DFT results

r²SCAN gives the (100) surface of CaRuCoSi2 (I-4m2) (6.0 Å film) a mean distance to the nearest neighbour of 2.440 Å, a distance between the film's outermost nuclei of 4.188 Å and a shortest distance between two atoms of 2.241 Å. PBEsol+DMFT predicts that neutral antisite Ni on the Co sublattice (Ni_Co) in NbCo4Ni (F-43m) (cell size N_atoms = 24) has a largest lasting moment of a d shell in the paramagnet of 0.528 μB and a largest instantaneous moment of a d shell of 1.757 μB. HSE12 predicts that the (001) Ti2NbCN2 surface (I4/mmm) (slab thickness = 12.8 Å) has a density of states within about 0.2 eV of the Fermi level of 0.240 states/eV per atom. r2SCAN+SOC predicts that a neutral In monovacancy (V_In) (site 2 of 4) in In4N3P (P3m1) (32-atom host supercell, chemical potentials taken from the elemental phases) has a defect formation energy of 5.27 eV. GGA-PBEsol gives the (101) Sn4SbAs2 surface (I-42m) (slab thickness = 5.2 Å) a surface energy of 0.50 J/m². HSE gives CaY2Ru (P4/mmm) (remark: doubtful) a mean Fermi velocity of 4.557 10⁵ m/s. r²SCAN predicts that the (11-20) YScCu2O4 surface (P-3m1) (slab thickness = 5.0 Å) has a calculated band gap of 2.17 eV. HSE predicts that the (110) Ir5InGa4 surface (P4/mmm) (slab thickness = 8.5 Å) has a density of states within about 0.2 eV of the Fermi level of 0.313 states/eV per atom. GGA-PBEsol predicts that a neutral B interstitial in Sc2GeSe (R-3m) (28-atom cell) has a density of states within about 0.4 eV of the Fermi level of 0.302 states/eV per atom. r²SCAN gives the (11-20) AgTlO2 surface (R-3m) (slab thickness = 3.4 Å) a surface energy of 0.55 J/m². HISS gives SrGe3 (I4/mmm) a density of states within about 0.4 eV of the Fermi level of 0.303 states/eV per atom. r²SCAN gives Cd substituting for Nb (Cd_Nb) in cubic Laves phase NbCr2 (sublattice concentration 1/8) a lattice constant a of 6.911 Å, a mean distance from the doped site to its 16 nearest neighbours of 2.887 Å and a change in volume per atom of -0.118 %.